WMoO6 (P21/c), interstitial Cu by r²SCAN → volume occupied by a single inserted Cu atom -15.8 Å³, net cell magnetic moment change ΔM for one added Cu atom 0.00 μB